First-principles data

## hexagonal Al2Ca (P6/mmm), initially P6/mmm
r²SCAN results
cell length a: 4.586 angstrom
unit-cell parameter c: 3.768 angstrom
theoretical density: 2.275 g/cm3
mean nearest-neighbour distance: 2.849 angstrom
shortest distance between aluminum and a neighbouring atom: 2.648 angstrom
lab value: Al2Ca (Fd-3m): density 2.405 g/cm³ (X-ray density)

## monoclinic C6HfNb3Ta2 (Cm), under biaxial strain of +3% in the (100) plane, other dimensions fixed
PBEsol results
near-Fermi-level density of states (DOS, window half-width ≈ 0.4 eV): 0.339 states/eV per atom
energy relative to the unstrained structure: 43.50 meV/atom
mean biaxial stress (tension positive): 19.68 GPa

## molybdic oxide (MoO3), two-dimensional structure
PBEsol results
electron affinity: 6.7 eV

## MnNbC2 (Amm2)
PET-OMat-S (machine-learned potential) results
remark: without LO-TO splitting
highest Γ-point phonon frequency: 791 1/cm